First-principles data

- CoAg3Ti2Al2 (space group C222): DFT (PBEsol) (remark: doubtful: the cell and its end members may not have kept one structure) energy of mixing from CoAg3Al4 and CoAg3Ti4 in the C222 structure -68.44 meV/atom